Crystal & System & Method & Remark & Result \\
\hline
amorphous SiO2 with 4.1×10¹⁴ OH/cm² & reaction O-H* + (O)2MoCl3* → (O)3MoCl2* + HCl (later ligand exchange; following O-H* + MoCl5 → O-MoCl4* + HCl and then O-H* + O-MoCl4* → (O)2MoCl3* + HCl; the grafted Mo is bonded to two O of the surface), slab model with a 1.45 nm² lateral cell & r²SCAN+rVV10 & this method missed its lab check on barriers; one patch of a glass that a learned potential made & barrier height 0.80 eV; reverse reaction barrier relative to the adsorbed product state 0.02 eV; Ea,overall incl. desorption (largest energy increase from any state to a later one) 1.07 eV \\
H-terminated Si(111) (one H per surface Si atom) & etch step (*Si)GeH(OH)2 + HCl(g) → *SiH + GeHCl(OH)2(g) (HCl breaking the last Ge-Si back bond), simulation box with 1.15 nm² in-plane area & HSE06-D3(BJ)//r²SCAN+rVV10 with a CCSD(T) cluster correction & r2SCAN+rVV10 missed its lab check on barriers & energy barrier from the adsorbed reactants to the transition state 1.82 eV; barrier height relative to the separated reactants 1.53 eV; activation energy of the reverse reaction starting from the adsorbed products 2.02 eV \\